Calculated properties

Within DD-PBE0 on HSE06 geometries, a Si-on-Hf antisite defect adjacent to Ti substituting for Hf in hafnon (HfSiO₄) (charge +1, spin 1/2, about C1 symmetry, nucleus: O with 1 Si at 1.68 Å and 1 Hf at 2.16 Å, with the most spin) is found to have an isotropic ¹⁷O hyperfine coupling a of -53.2 MHz, an axial ¹⁷O hyperfine coupling b (A∥ = a + 2b) of -122 MHz, a quadrupole coupling eQVzz/h of ¹⁷O of -13.2 MHz and a net spin on the atom (in its Voronoi cell) of 0.785 electrons. Within DFT-HSE06, Ge substituting for Al adjacent to Ge substituting for Al in alpha-Al₂O₃ (charge -1, spin 1/2, about C1 symmetry, nucleus: O with 3 Al at 1.83 to 1.94 Å and 1 Ge at 2.05 Å, 2.05 Å from the atom with the most spin) (remark: this charge is never the stable one) is found to have an isotropic ¹⁷O hyperfine coupling a of -130 MHz, an axial ¹⁷O hyperfine coupling b (A∥ = a + 2b) of -20.4 MHz, a quadrupole coupling eQVzz/h of ¹⁷O of 2.40 MHz, a field-gradient asymmetry η of 0.41, a net spin on the atom (in its Voronoi cell) of 0.125 electrons and a net s spin on the atom (in its PAW sphere) of 0.015 electrons. Within PBEsol on HSE06 geometries, S on O's site next to a vacancy of Hf in monoclinic HfO2 in P21/c (charge -1, spin 1/2, on the O site with 3 Hf at a mean 2.08 Å, about C1 symmetry, nucleus: O with 2 Hf at 1.96 to 1.98 Å, 2.37 Å from the atom with the most spin) (remark: this charge is never the stable one) is found to have an isotropic ¹⁷O hyperfine coupling a of -61.6 MHz, an axial ¹⁷O hyperfine coupling b (A∥ = a + 2b) of -28.9 MHz, a quadrupole coupling eQVzz/h of ¹⁷O of -2.00 MHz and a net spin on the atom (in its Voronoi cell) of 0.188 electrons. Within PBEsol on HSE06 geometries, Y substituting for Ti adjacent to H in an interstitial position in anatase TiO₂ in I4₁/amd, no. 141 (charge +1, spin 1/2, about Cs symmetry, nucleus: O with 3 Ti at 1.92 to 2.00 Å, 2.67 Å from the atom with the most spin, mean of 2 alike) (remark: a lower, rearranged state exists) is found to have an isotropic ¹⁷O hyperfine coupling a of -7.83 MHz, an axial ¹⁷O hyperfine coupling b (A∥ = a + 2b) of -10.0 MHz and a net spin on the atom (in its Voronoi cell) of 0.063 electrons. F substituting for O adjacent to Ga substituting for Hf in ordered Hf₀.₅Zr₀.₅O₂ in Pc, no. 7 (polar orthorhombic phase, Hf and Zr in alternate (001) planes, charge -1, spin 1/2, on the O site with 2 Hf and 1 Zr at a mean 2.11 Å, about C1 symmetry, nucleus: O with 1 Ga at 2.00 Å and 2 Zr at 2.01 to 2.12 Å, 2.0 Å from the atom with the most spin) was studied in DD-PBE0 on HSE06 geometries (remark: this charge is never the stable one), where its isotropic ¹⁷O hyperfine coupling a equals -53.1 MHz, its axial ¹⁷O hyperfine coupling b (A∥ = a + 2b) equals -6.10 MHz, its quadrupole coupling eQVzz/h of ¹⁷O equals -2.40 MHz and its net spin on the atom (in its Voronoi cell) equals 0.045 electrons. Al substituting for Ge adjacent to F substituting for O in α-quartz GeO₂ in P3₁21, no. 152 (charge +1, spin 1/2, about C1 symmetry, nucleus: O with 1 Al at 1.82 Å and 1 Ge at 1.84 Å, with the most spin) was studied in DD-PBE0 on HSE06 geometries (remark: HSE06, which gave the structure, may spread the hole too far), where its isotropic ¹⁷O hyperfine coupling a equals -59.4 MHz, its axial ¹⁷O hyperfine coupling b (A∥ = a + 2b) equals -132 MHz, its quadrupole coupling eQVzz/h of ¹⁷O equals -14.0 MHz and its net spin on the atom (in its Voronoi cell) equals 0.888 electrons. N substituting for O adjacent to N substituting for O in baddeleyite (ZrO₂) (charge +3, spin 1/2, on the O site with 3 Zr at a mean 2.09 Å and the O site with 3 Zr at a mean 2.09 Å, about C1 symmetry, nucleus: O with 4 Zr at 2.15 to 2.27 Å, 2.99 Å from the atom with the most spin) was studied in r2SCAN on HSE06 geometries (remark: in a test radical the isotropic part was over 25% off the all-electron value), where its isotropic ¹⁷O hyperfine coupling a equals -3.80 MHz and its axial ¹⁷O hyperfine coupling b (A∥ = a + 2b) equals -2.53 MHz. N on O's site next to Zn on In's site in bixbyite In2O3 in Ia-3 (charge +3, spin 1/2, on the In site with 6 O at a mean 2.19 Å, about C1 symmetry, nucleus: O with 1 N at 1.33 Å and 2 In at 2.29 to 2.31 Å, 1.33 Å from the atom with the most spin, mean of 2 alike) was studied in PBEsol on HSE06 geometries, where its isotropic ¹⁷O hyperfine coupling a equals -7.67 MHz, its axial ¹⁷O hyperfine coupling b (A∥ = a + 2b) equals -26.6 MHz, its quadrupole coupling eQVzz/h of ¹⁷O equals -10.7 MHz and its net spin on the atom (in its Voronoi cell) equals 0.158 electrons.